Calculated properties

Calculations on a defect pair of a lithium-on-gallium substitution and a magnesium-on-gallium substitution (Li(Ga)–Mg(Ga)) in hexagonal gallium mononitride (charge -1, spin 1, about Cs symmetry, nucleus: Ga with 4 N at 1.92 to 1.96 Å, 1.92 Å from the atom with the most spin, mean of 2 alike) with HSE06 (remark: the isotropic part lacks core polarization) yield a gallium-69 contact hyperfine constant of -51.6 MHz and an axial hyperfine coupling constant b of ⁶⁹Ga (with A∥ = a + 2b) of -0.62 MHz.